First-principles data

RPBE//rev-vdW-DF2 gives the adsorbed N(CH3)2 species on the N-terminated (10-11) facet of ε-phase TaN (remark: the same calculation in rev-vdW-DF2 missed its lab check) a formation energy referenced to gas-phase CH4, NH3 and H2 of 1.12 eV.
ωB97X-D3(BJ) predicts that the gas-phase protolysis ScCl3 + HCOOH → Sc(HCOO)Cl2 + HCl has a r(Sc–Cl) of the reacting bond in the first reactant of 2.27 Å, a MBO of the reacting Sc–Cl bond in reactant 1 of 1.09, a Hirshfeld charge of Sc in the first reactant of 0.70 e, a R_H–O (reacting bond in reactant 2) of 0.97 Å and a Mayer bond order of the second reactant's reacting hydrogen–oxygen bond of 0.95.
PBEsol ΔSCF on r2SCAN+rVV10 geometries gives an N atom (in C6H18N3Zr; bonded to 2 C and Zr, and to Hf of the surface; one of 2 alike) of reacted Zr(NMe2)4 (split into C6H18N3Zr (on Hf and O) and C2H7N (with H from the slab, with no bond to the surface)) on hydroxyl-covered monoclinic HfO2(-111) with OH densities of 2.3 nm⁻² (terminal) and 2.3 nm⁻² (bridging) (coverage 0.76 per nm²) (remark: not checked against measurements; other products may be lower) a N 1s binding energy shift with respect to N bound to 2 C and one Zr in gas-phase TDMAZr of 0.15 eV.
ωB97M-V//ωB97X-D3(BJ) predicts that the gas-phase dissociative ionization e⁻ + SiH(NHtBu)2 → SiH(NHtBu) + NHtBu⁺ (rearranged) + 2 e⁻ (remark: not checked against measurements) has a thermodynamic energy threshold E_thr at 0 K of 7.27 eV.
r2SCAN+rVV10 gives an O atom (bonded to H and C, and to Ir of the surface; donating an H bond to O) of intact adsorbed acetylacetone (enol) on Ir(111), with a quarter layer of O in fcc hollows (2×2) (coverage 0.98 per nm²) (remark: a bond of the surface opens) an O-H bond distance of 1.01 Å, an O-C bond distance of 1.51 Å, a r(O_ads–Ir_surf) of 2.13 Å, a r(H···O) as hydrogen-bond donor of 1.62 Å and a vertical distance above the highest heavy atom of the adsorbate-free surface of 0.9 Å.
r2SCAN+rVV10 gives the reaction Ti-O + H2O → Ti-OH + H-O of one molecule with one Ti-O bond in TiSi2O6 with an amorphous structure (at one 1.75 Å bond picked for a low transition state, with the attacked Ti bonded to 4 O, and the leaving O to 2 Ti at an angle of 99° to the bond) (remark: barely checked against measurements; a learned potential made the glass; other bonds change too; probably about 0.2 eV too low, to judge by coupled cluster on molecules; the search is unsure in glasses with a metal; the attacked bond doesn't fully break; counted from a lower form of the glass) an E_TS (vs. free gas + empty glass) of -0.40 eV.
r2SCAN gives an O atom (bonded to 1 In and 2 Ga at 1.85 to 2.15 Å) in a-InGaZnO (In:Ga:Zn = 2:2:1) (defect-free, quenched sample 1) (remark: such values missed their lab check; a learned potential made the glass) a ¹⁷O NMR quadrupolar coupling parameter C_Q of 4.32 MHz and an asymmetry parameter of the nuclear quadrupole interaction of 0.72.
r2SCAN+rVV10 gives polar orthorhombic HfO2 (space group 29) with cation-site Be at 3.12% and compensating O vacancies on 1.56% of the O sublattice (stress-free, one quasi-random Hf31BeO63 cell, single domain, axis 1 the long one and 3 along the polarization as counted from fluorite) (remark: not checked against measurements) a d33 of -3.0 pm/V, a d31 of -2.5 pm/V, a d32 of -1.9 pm/V, a d15 of -2.0 pm/V, a d24 of 5.9 pm/V and a d33,f with in-plane substrate clamping, along c of -4.35 pm/V.
transition-state theory on optB88-vdW//r2SCAN+rVV10 predicts that the reaction [C5H7O2]* + Mo(NMe2)4 → NMe2* + [C5H7O2]Mo(NMe2)3* (Mo(NMe2)4 = tetrakis(dimethylamido)molybdenum) at a full inhibitor layer of acetylacetone (enol) (bound by Hacac → C5H7O2* + ½ H2; 3.4 per nm²), less one molecule per cell, on bare TiN(100) (1.78 nm² cell, gas at 10 Pa) (remark: not checked against measurements; an unconfirmed saddle; other bonds change too; with estimated vibrations) has an Arrhenius parameter E_a for the rate constant from the adsorbed state at 250 °C of 2.47 eV, a log10(k/s⁻¹) from the adsorbed state at 250 °C of -15.8, a log10 of the rate constant of the reverse reaction in s⁻¹ at 250 °C of -2.0 and a log10 of the forward rate per site in s⁻¹ at 250 °C, ignoring the reverse reaction of -23.4.
rev-vdW-DF2 gives the SiHCl2 adsorbate on the Si termination of hexagonal MoSi2(10-11) (remark: some starts fell apart, so it may be short-lived) a shortest interfacial Si–Mo bond, adsorbate Si to surface Mo of 2.57 Å, a shortest Si(adsorbate)–Si(surface) bond length of 2.89 Å, a longest Cl–Si bond in the adsorbed species of 2.15 Å and a Si-H bond length of the adsorbed species of 1.52 Å.
r2SCAN on rescaled PBEsol geometries predicts that a freestanding 0.64 nm (10-10) film of hexagonal Co (space group P63/mmc) (6 atomic layers, both faces Co-terminated and cut 0.71 Å above the next layer) (remark: not checked against measurements) has an energy per atom relative to the bulk crystal at 0 K of 0.485 eV atom⁻¹ and an effective surface energy γ_eff at 0 K (excess energy per nominal area) of 2.35 J m⁻².
r2SCAN gives Cl-doped amorphous In-Ga-O (one Cl_O, In:Ga = 1:1) (mean over sites) (remark: a learned potential made the glass; not checked against measurements) a reaction energy ΔE for V_O (charge +2) + ½Cl2 → filled site (charge +1) with E_F at the conduction band minimum (negative if favourable) of -1.85 eV.
r2SCAN ΔSCF predicts that C on B's site in BN (space group F-43m) (charge -1, atom: B with 3 N at 1.54 Å and 1 C at 1.61 Å, 1.6 Å from the defect) (remark: such values missed their lab check, which had only other elements) has a B 1s core-level binding energy shift from the defect-free crystal of -1.42 eV, a B 1s initial-state CLS vs. defect-free bulk of -1.08 eV and a core-hole screening component of the boron 1s XPS chemical shift vs. the defect-free crystal of -0.34 eV.
rev-vdW-DF2 predicts that an ordered monolayer of the aminosilane C8H21NSi (O-H* + R-SiMe2(NMe2) → O-SiMe2R* + HNMe2, R = butyl) on β-Si3N4(0001) surface with 6.0 OH/nm² and 6.0 NH/nm² (2 molecules per nm², 1 per cell) (remark: this kind of calculation missed its lab check) has a SAM thickness (uncoated surface's top atom to molecules' top atom, H atoms excluded) of 5.1 Å.
r2SCAN-D4/SMD//B3LYP-D4 predicts that Si-H bond cleavage in Si(GeH3)F2-H (a cluster model of SiGe) by F⁻ in aqueous solution (3 further explicit waters, etchant at 1 mol/L, associative path) (remark: this method missed its lab check) has a Gibbs free energy of the reactant complex relative to the separated reactants at 25 °C of 41.0 kJ/mol, a ΔG(INT1, adduct) at 25 °C relative to separated reactants of -12.4 kJ/mol, a Gibbs energy of the second transition state relative to the separated reactants (Si-O forms and Si-F breaks, 25 °C) of 46.3 kJ/mol, a free energy of intermediate 2 (an adduct) with respect to the isolated reactants at 25 °C of 18.2 kJ/mol, a relative Gibbs energy of the third transition state (Si-F bond formation, 25 °C, separated reactants = 0) of 54.3 kJ/mol and a Gibbs free energy of the third intermediate (adduct) relative to the separated reactants at 25 °C of 12.9 kJ/mol.
LAK on r2SCAN geometries predicts that F-43m InP with [S_P] = 1.2×10²¹ cm⁻³ (6.25% of P sites) (periodic array of neutral dopants, at the undoped r2SCAN+rVV10 lattice, no spin-orbit coupling) (remark: the same calculation in HSE06 missed its lab check; the band is ill-defined at some k-points; the sampled k-points may miss some valleys) has a height of the Fermi level above the valence band top of 2.409 eV, an upward shift of the absorption onset energy of 0.908 eV, an optical effective mass of electrons m*_opt of 0.337 mₑ and an unscreened plasma energy ħω_p of 2.24 eV.